amorphous Al₂O₃ with 7.2 OH groups/nm², C atom (bonded to 3 C and Hf; one of 2 alike) of intact adsorbed Hf(MeCp)2Me(OMe), adsorbed at an areal density of 0.45/nm² by r2SCAN+rVV10 (remark: one small patch, and a learned potential made the glass; the surface is metastable, as it has a lower form; a bond of the surface opens) -> shortest C–C bond length 1.41 angstrom, d_max(C–C) 1.49 angstrom, carbon–hafnium bond length 2.60 angstrom, height h above the top non-H atom of the adsorbate-free slab 1.8 angstrom
regular Si-Si bond with added H and Cl near the interface of Si4O5N2 on Si(001), Si side of interface 1, d = 1.0 Å by r²SCAN (remark: one site in one model; the defect moves or rebonds away from this site; not checked against measurements) -> passivation reaction energy (negative if exothermic) exchanging atoms with H₂ molecules and Cl₂ molecules at a Fermi level at mid-gap of Si -1.33 eV, passivation reaction energy (negative if exothermic) from HCl (Fermi level at mid-gap of Si) -0.36 eV
amorphous mixed oxide of indium, gallium and zinc in the atomic proportions 1:4:1, O atom (bonded to 3 Ga and 1 Zn at 1.93 to 2.05 Å), undefected host, quenched structure no. 7 by r²SCAN (remark: such values missed their lab check; a learned potential made the glass; the sign means little, as η is near 1) -> ¹⁷O C_Q 1.16 MHz, asymmetry parameter of the nuclear quadrupole interaction 0.96
TS for the homogeneous vapor-phase exchange of ligands that converts SiCl(CH₂CH₃)₂(CH₃) and Zn(C₂H₅)₂ into SiCl(CH₂CH₃)₃ and Zn(C₂H₅)(CH₃), reaction path with spin multiplicity 1 by ωB97X-D3(BJ) -> bond-forming Zn···C distance 2.03 angstrom, MBO of the forming Zn–C bond 0.70
tantalum disilicide [P6₂22], suspended 1.07 nm diameter [21̄1̄0]-oriented nanowire, Ta₁₀Si₂₀ per period, 30 atoms in total by RPBE on rescaled r2SCAN geometries (remark: this method missed its lab check on elements' work functions; partly reconstructed from the ideal cut) -> electron work function 4.33 eV
indium zinc oxide (amorphous, 5 In per 1 Zn), In atom (neighbours O at 2.10, 2.17, 2.20 and 2.23 Å; H at 1.75 Å; nearest metal In at 3.02 Å; 1.75 Å from the defect) at an O vacancy holding one H (charge -1; as H on metal; the missing O was bonded to 4 In; nearest metals In at 1.9 Å, In at 2.0 Å, In at 2.3 Å, In at 2.9 Å and Zn at 3.7 Å) by HSE06 ΔSCF on r2SCAN geometries (remark: not checked against measurements; a learned potential made the glass; it may ionize in a larger cell; metals trap two of the electrons, and in HSE06 such forms are almost never as stable as charge +1; without the cell's charged background, about 0.2 eV higher per unit of positive charge) -> In 3d BE shift vs. mean In BE of the defect-free film -0.40 eV
gallium(III) arsenide, (C_{As}–Ga_{As}) defect complex, most favourable atomic arrangement for each defect charge by HSEsol (remark: the spin is unsure) -> (1+/0) defect level above the top of the valence band 0.12 eV, linear pressure coefficient of ε(+1/0) − E_VBM -16 meV/GPa, d[EC − ε(+1/0)]/dP 126 meV/GPa
aluminum nitride, W_{Al} defect, charge 0, spin 3/2, about Cs symmetry, nucleus: Al with 4 N at 1.87 to 1.90 Å, 3.1 Å from the atom with the most spin, mean of 2 alike by DD-PBE0 on HSE06 geometries (remark: the ground state is unsure; the isotropic part lacks core polarization) -> ²⁷Al isotropic hyperfine coupling constant 8.37 MHz, ²⁷Al anisotropic hyperfine constant b (A∥ = a + 2b) 0.75 MHz
polar o-HfO₂ with 6.25% of the cations replaced by Nd and 1.56% of the O sites left vacant as compensation, film orientation (001), biaxial strain -2%, one Hf₃₀Nd₂O₆₃ SQS, switching path: uniform, polar ↔ spacer layer swap by r2SCAN+rVV10 (remark: 4f levels left out) -> V/N_cation at the transition state 32.76 Å³, computed bandgap (at the transition state) 4.2 eV
monoclinic hafnia, (Ti_{Hf}–Nᵢ) defect complex, q = +3 by r²SCAN -> q_Bader(O) for one atom 1.8 Å from the defect center -1.20 e, q_Bader(O) for one atom 2.0 Å from the defect center -1.20 e, Bader atomic charge of a single oxygen atom located 2.1 Å from the centre of the defect, ranked 3rd highest by value of 3 types at that distance -1.29 e, O Bader charge QB (single atom, 2.1 Å from defect centre, 2nd highest value among 3 types there) -0.88 e, net Bader charge on a single O atom 2.1 Å from the defect centre, highest in value among 3 inequivalent sites there -0.82 e, q_Bader(O) for one atom 2.3 Å from the defect center -0.88 e
alpha-quartz silicon dioxide [P3₂21], (Ga_{Si}–P_{Si}) defect complex, charge +1, spin 1/2, about C1 symmetry, nucleus: P with 4 O at 1.50 to 1.54 Å, part of the defect, 4.32 Å from the atom with the most spin by PBEsol on HSE06 geometries (remark: HSE06, which gave the structure, may spread the hole too far) -> local spin population from Voronoi analysis 0.000 electrons
alpha-stannous oxide [P4/nmm], (F_{O}–Hᵢ) defect complex, charge +2, atom: Sn with 3 O at 2.11 to 2.33 Å and 1 F at 2.48 Å, 2.5 Å from the defect by r2SCAN ΔSCF (remark: such values missed their lab check, which had only other elements) -> ΔBE(Sn 3d) vs. defect-free bulk 0.58 eV, initial-state component of the tin 3d XPS chemical shift, referenced to the defect-free host 0.67 eV, core-hole screening component of the tin 3d XPS chemical shift vs. the defect-free crystal -0.09 eV